Simulation summary

pristine (1̄11) facet of m-ZrO₂, C atom (bonded to 3 H and C; one of 4 alike) of intact adsorbed SiH2(NEt2)2, adsorbed at a surface density of 0.75 × 10¹⁴ per cm²; r2SCAN ΔSCF on r2SCAN+rVV10 geometries (remark: not checked against measurements); ΔBE(C 1s) relative to the C bonded to 3 H and C in gaseous bis(diethylamino)silane -0.45 eV; initial-state part of the C 1s shift (relative to C bonded to 3 H and C in gaseous SiH2(NEt2)2) 0.54 eV; final-state (screening) part of the C 1s shift (relative to C bonded to 3 H and C in gaseous SiH2(NEt2)2) -0.99 eV
(101) surface of α-cristobalite SiO₂ with a single-silanol density of 4.9 nm⁻², C atom (in C4H13N2O3Si; bonded to 3 H and N; one of 3 alike) of the adsorbed product of the step O-SiH(NMe2)2* + O3 → O-SiH(NMe2)(NMeCH2-OOOH)* (earlier: SiH(NMe2)3 binds at O-H and loses NMe2 as HNMe2), adsorbed at a surface density of 0.61 × 10¹⁴ per cm²; HSE06 ΔSCF on r2SCAN+rVV10 geometries (remark: not checked against measurements; the product may have lower forms); ΔBE(C 1s) vs. C bonded to 3 H and N in SiH(NMe2)3(g) 0.28 eV
bare Ru(0001), C atom (bonded to H, 2 C and Co; C-C 1.42 to 1.43 Å, C-Co 2.09 Å; one of 5 alike) of intact adsorbed CoCp2, coverage 0.99 per nm²; RPBE ΔSCF on r2SCAN+rVV10 geometries (remark: not checked against measurements; may be in another magnetic state; a charge-transfer final state, so the main line may lie higher); EB(C 1s) + Φ(adsorbate-free surface) − EB(C 1s of C bonded to 4 H in gas-phase CH₄) -1.44 eV
bare Si(100), with buckled dimers (p(2×2)), C atom (bonded to H and 2 C; one of 3 alike) of intact adsorbed aniline, coverage 0.85 per nm²; PBEsol ΔSCF on r2SCAN+rVV10 geometries (remark: not checked against measurements; less sure, as electrons probably drifted into a level that the hole pulls down); C 1s core-level shift (CLS) vs. C bonded to H and 2 C in gas-phase aniline, averaged over 3 such atoms -0.37 eV